Simulation summary

Task: estimate the SCAN+rVV10 result for β-SrHN.
Answer: V/N 13.7 Å3/atom

Task: estimate the DFT-PBEsol result for tulameenite (CuPt2Fe).
Answer: V/N 13.3 Å3/atom